crystal & symmetry & method & magnitude of ms(Pa) with SOC [Bohr magnetons] & magnitude of ms(Np) with SOC [Bohr magnetons] & total spin magnetic moment with spin-orbit coupling [μB per formula unit] \\
\hline
Ba2PaNpO6 & Fm-3m & r2SCAN & 0.58 & 2.51 & 3.81 \\